Within r²SCAN on r²SCAN+rVV10 geometries, a free-standing (-101) film of 8 cation layers cut from monoclinic (P21/c) Hf0.5Zr0.5O2 (Hf and Zr in alternate planes, with 1 × (O replaced by 2 Cl) on each face per 35 Å² cell) (remark: not checked against measurements) is found to have a surface energy (mean of both faces, relative to the crystal and free HCl and H2O at 0 K) of 0.5 J/m², an energy relative to the bulk monoclinic (P21/c) phase and free HCl and H2O at 0 K of 146.9 meV per cation, an energy change from the bare film (per O replaced by 2 Cl, taking up HCl and giving off H2O, negative if favorable) of -2.166 eV and a magnitude of the difference between its faces' vacuum levels of 0.00 eV.